Au3Hf (Pmmn, orthorhombic) (a < b setting) was studied in RPBE + Boltzmann transport (remark: the same calculation in r2SCAN missed its lab check), where its electrical resistivity due to phonon scattering at 673 K, current along a equals 56.7 μΩ·cm, its phonon-limited electrical resistivity along b at 673 K equals 36.3 μΩ·cm, its ρ_ph along the c axis at 673 K equals 81.2 μΩ·cm and its orientationally averaged phonon-limited resistivity at 673 K equals 52.2 μΩ·cm.

Nb3B4 (Immm, orthorhombic) was studied in r²SCAN with spin–orbit coupling + Boltzmann transport (remark: the same calculation in r2SCAN missed its lab check), where its electrical resistivity due to phonon scattering at 673 K, current along a equals 22.7 μΩ·cm, its phonon-limited electrical resistivity along b at 673 K equals 29.6 μΩ·cm, its ρ_ph along the c axis at 673 K equals 32.3 μΩ·cm and its orientationally averaged phonon-limited resistivity at 673 K equals 27.6 μΩ·cm.